First-principles data

Formula, Space group, Case, Functional, Remark, Defect formation enthalpy ΔHf [eV]
ordered MgS0.5Se0.5, "R3m, No. 160", "neutral vacant sulfur site (Va_S) (site 2 of 2), 32-atom supercell, referenced to the pure elements", DFT-LDA, doubtful: it includes the strain energy of another functional's geometry, 4.40
CsRbPdCl6, "F-43m, No. 216", "neutral vacant chlorine site (Va_Cl), 36-atom supercell, referenced to the pure elements", DFT-LDA, doubtful: it includes the strain energy of another functional's geometry, 1.89
TaMoN2, "P3, No. 143", "neutral vacant tantalum site (Va_Ta) (6-fold site), 36-atom supercell, referenced to the pure elements", GGA-PBEsol, -, 1.28
ordered Mg0.5Zn0.5O, "P-4m2, No. 115", "neutral vacant oxygen site (Va_O), 32-atom supercell, referenced to the pure elements", GGA-PBE, -, 4.71